1. sinoite (disilicon dinitride oxide), Se<sub>N</sub> defect: DD-RSH-CAM nearest-neighbour Se–Si distance, charge state +1 2.20 Å, off-centre displacement of the Se atom at charge +1 0.92 Å, nearest-neighbour Se–Si distance, charge state -1 2.18 Å, off-centre displacement of the Se atom at charge -1 2.24 Å, nearest-neighbour Se–Si distance, charge state -3 2.44 Å, off-centre displacement of the Se atom at charge -3 2.24 Å